crystal	space group	case	functional	vacuum work function [eV]
BiZnK	P4/nmm	(100)-oriented surface, 11.8 Å thick film	DFT-PBEsol	3.11
Co2CaAs2	I4/mmm	(101)-oriented surface, 11.2 Å thick film	DFT-PBE	4.54
SnPd	-	film, in (010) orientation,, about 8 Å thick, with silver in place of the outermost palladium	DFT (LDA)	4.57
WP	-	(100) film, about 11 Å thick	DFT (LDA)	5.15